First-principles data

compound; space group; system; theory; remark; result
MgHf2Zn3(100) slab; P4/mmm, no. 123; half a layer of Zn termination above MgHf2; DFT (r2SCAN); -; tensile surface stress τ averaged over in-plane directions 1.5 N/m
chalcopyrite silver aluminum sulfide; -; V_S; hybrid DFT (HSE06); -; "(+2/0) CTL above the VBM 1.06 eV; (+2/0) CTL below the CBM 2.09 eV; (0/-1) CTL above the VBM 2.65 eV; (0/-1) CTL below the CBM 0.51 eV"
BaSi7P10; P1, no. 1; P_Si, site 1a at 0.67 0.38 0.17; r2SCAN with HSE06 band edges; further charges may be stable; "zero-phonon line for hole capture in charge state -1 1.16 eV; Franck–Condon shift for hole capture at charge -1 0.24 eV; mean phonon energy Eph for capture of a hole by the -1 charge state 32 meV; lower bound on the HR factor for hole capture at charge -1 7.4; classical activation barrier to radiationless hole capture at a centre of charge -1 0.89 eV; PL peak position for radiative hole capture by the -1 charge state 0.92 eV"
SrAl4O7; C2/c; Al vacancy, site 8f at 0.12 0.44 0.77, in the growth that favours it most; r2SCAN with HSE06 band edges; -; "formation energy in the +2 charge state with the Fermi level at the valence band maximum 5.05 eV; formation energy in the +1 charge state with the Fermi level at the valence band maximum 5.31 eV; formation energy in the 0 charge state with the Fermi level at the valence band maximum 5.99 eV; formation energy in the -1 charge state with the Fermi level at the valence band maximum 7.37 eV; formation energy in the -2 charge state with the Fermi level at the valence band maximum 9.00 eV; formation energy in the -3 charge state with the Fermi level at the valence band maximum 12.31 eV"
MgPd5P; P4/mmm; neutral Pd vacancy, site 4i at 0 0.5 0.3, Pd-rich; DFT (r2SCAN); -; "unrelaxed defect formation energy 1.56 eV; ΔM_net 0.0 μB"
MAX-phase Ti2AlN; -; paired Al-on-Ti and Ti-on-Al antisites, charge: 0; DFT (r2SCAN); -; formation energy of a close antisite pair 2.58 eV
SiGe; -; interstitial tin (Sn_i) diffusion, ordered zinc-blende, neutral; RPA+ on HSE06's orbitals; -; energy barrier for migration in three dimensions 1.12 eV
UFe2Si2(101) slab; I4/mmm, no. 139; Fe termination above Si; DFT (r2SCAN); -; electron work function 4.50 eV
platinum diselenide(0001) slab; R-3m, no. 166; Se termination above Pt, Se and Se; r2SCAN+rVV10; -; surface energy 0.19 J m⁻²
ScGaO3(21-30) slab; P63cm, no. 185; Ga0.5O (out of ScGaO3) termination above half a layer of O, ScGa0.5O (out of ScGaO), half a layer of O and ScGaO3, from the bulk band edges; DFT (r2SCAN); -; ionization energy 6.64 eV
HgCdTeSe; R3m, no. 160; Sm_Hg; r2SCAN+rVV10 with HSE06 band edges; 4f levels left out; "(+1/0) CTL above the VBM 0.40 eV; (+1/0) CTL below the CBM 0.00 eV"
La3Pt2Si2N3(112) slab; I4/mmm, no. 139; Si termination above LaN; DFT (r2SCAN); -; surface energy 1.02 J m⁻²